First-principles data

r2SCAN+rVV10 predicts that B2H6 on 1 ML Cl-capped Si(111) (one Cl atop each top Si) (0.87 intact molecules per nm²) has a nearest nonbonded approach of adsorbate B to surface Cl of 3.47 Å and a largest B-H bond length change, adsorbed minus free molecule of 0.002 Å.